Q: What does HSEsol give for LuInN2 (R-3m)?
A: The calculated lowest direct bandgap is 2.99 eV, the density ρ is 10.42 g/cm^3 and the E_compound − E_competing phases is 92 meV atom⁻¹.